First-principles data

MeNH2 adsorbed on bare CoSi2(111), ending in a Si-Co-Si trilayer, coverage 0.91 per nm², intact by RPBE => d<sub>min</sub>(N_ads-Si_surf) 2.02 Å
SiN(C(CH<sub>3</sub>)(NCH<sub>3</sub>))(CH<sub>3</sub>) adsorbed on Ni/Si-terminated NiSi(111) by rev-vdW-DF2 => d<sub>min</sub>(N–Si), adsorbate N to surface Si 1.87 Å, minimum Si-Si bond length between adsorbate and surface 2.33 Å, d<sub>min</sub>(Si–Ni), adsorbate Si to surface Ni 2.35 Å, d<sub>max</sub>(C-N) within the adsorbate 1.47 Å, C–C bond distance in the adsorbate 1.50 Å, intra-adsorbate N–Si bond length 1.83 Å